Computed values

With rev-vdW-DF2, we obtain for the reaction Ru(Me-amd)(CO)* → Ru(Me-amd)* + CO* on Ru/Si-terminated CsCl-type RuSi(110) (Me-amd: N,N'-dimethylacetamidinate) (remark: this method missed its lab check) an activation barrier from the adsorbed reactant of 0.91 eV.

With PBEsol + Landauer transport, we obtain for O at the asymmetric 33.6° grain boundary (-2 -13 5)/(-3 -3 2) (Σ33) in bcc Mo (lowest arrangement found, 1.43 solute atoms per nm²) (remark: the same calculation in r2SCAN missed its lab check on pure metals' clean boundaries) a specific resistance added to the clean boundary's of 0.087 fΩ m², a specific resistance of 0.900 fΩ m², a mean electron reflection probability (incident from the (-2 -13 5) grain) of 53.4 %, a mean electron reflection probability (incident from the (-3 -3 2) grain) of 52.6 % and a Landauer conductance per area of 0.5894 ×10¹⁵ S/m².